Computed values

crystal & space group & case & expt. & theory & remark & EA [eV] \\
\hline
AgInSe2 & - & (11-20) slab, ~9 Å thick, indexed on the ordered crystal's axes & - & hybrid DFT (HSE06) & doubtful: this k-mesh is coarse for a metal & 4.52 \\
Hf3S2Se6Ti & C2/m & two-dimensional (2D) nanosheet, 1-layer & - & r²SCAN+D3(BJ) & - & 5.38 \\
BiSbSeTe2 & R-3m & two-dimensional (2D) nanosheet, 2 ML & - & r²SCAN+D4 & - & 4.55 \\
C2CsK(010) surface & Pnma & 14.6 Å slab & - & HISS & - & 0.67 \\
AlBNP & P3m1 & (11-20) surface, 7.9 Å film & - & TPSS & - & 3.30 \\
As3GaIn2(100) surface & Cmc21 & 4.1 Å slab & - & rMS-RPBEl & - & 3.25 \\
AgAl2AuO4(11-20) surface & P-6m2 & 5.8 Å slab & - & DFT (r2SCAN) & - & 3.70 \\
Ga4S2SeTe & - & neutral S antisite on the Se site (S(Se)) in a sheet, periodic cell with 32 atoms & - & DFT (r2SCAN) & doubtful & 3.89 \\
Ag2Al2SSe3(100) surface & C2 & 10.8 Å slab & - & hybrid DFT (HSE06) & - & 4.24 \\
InAl3N4 & R3m & (11-20) surface, 8.0 Å film & - & DFT (r2SCAN) & - & 3.73 \\
Rh2O3(II)-type Ga2O3(010) surface & - & 7.5 Å slab & Ga2O3 (β): electron affinity = 4 eV (bulk) & DFT (r2SCAN) & - & 5.30 \\
Cd2CuO8P2(001) surface & P-1 & 13.0 Å slab & - & DFT (PBEsol) & - & 5.48 \\
LaSiZn(100) surface & I-4m2 & 4.2 Å slab & - & r²SCAN+SOC & - & 2.79 \\
NiPtO3 & R-3 & (11-20) surface, 10.3 Å film & - & hybrid DFT (HSE06) & not the ground state; doubtful & 6.05 \\
AsCuGa2Se2(010) surface & Cmc21 & 3.4 Å slab & - & hybrid DFT (HSE06) & - & 3.31 \\
C2GeSi5(11-20) surface & P3m1 & 8.4 Å slab & - & hybrid DFT (HSE06) & doubtful: this k-mesh is coarse for a metal & 4.44 \\
HgSe2Te & C2/m & two-dimensional (2D) nanosheet, 1-layer & - & rVV10 & - & 4.07 \\
Mg2S2SeZn(110) surface & Cmc21 & 12.0 Å slab & - & DFT (r2SCAN) & - & 3.12 \\
BiLa2N(100) surface & P4/nmm & 4.8 Å slab & - & BEEF-vdW & - & 2.87 \\
GaGe2Na5(001) surface & P21/m & 8.1 Å slab & - & r²SCAN+SOC & - & 2.08 \\
BiNSr2Zn(010) surface & P21/m & 8.4 Å slab & - & HISS & - & 2.64 \\
CoMn2O6 & C2/m & two-dimensional (2D) nanosheet, 2 ML & - & HSEsol & not the ground state & 6.91 \\
HfPt2S6 & R-3 & sheet, 2 layers & - & HISS+SOC & - & 4.37 \\
AsBiHg(11-20) surface & R3m & 6.0 Å slab & - & DFT (PBEsol) & - & 4.35 \\
Ag2GeS2Se(110) surface & Cmc21 & 6.0 Å slab & - & hybrid DFT (HSE06) & - & 3.66 \\
InAsO4 & I41/amd & (110) surface, 9.7 Å film & - & r²SCAN+rVV10 & - & 5.71 \\
AgAsCaO4(100) surface & I-4 & 13.9 Å slab & - & DFT (r2SCAN) & - & 3.87 \\
K5P2Rb(11-20) surface & P3m1 & 5.7 Å slab & - & hybrid DFT (HSE06) & - & 1.63 \\
AgBaFS(100) surface & P4/nmm & 16.8 Å slab & - & DFT (r2SCAN) & - & 2.31 \\
GaPRb(010) surface & C2/m & 9.9 Å slab & - & hybrid DFT (HSE06) & - & 1.54 \\
RbSe2Ti(001) surface & C2/c & 8.3 Å slab & - & HSE03 & - & 3.58 \\
Cd2OTe & I-42d & (110) surface, 8.2 Å film & - & DFT (r2SCAN) & - & 4.46 \\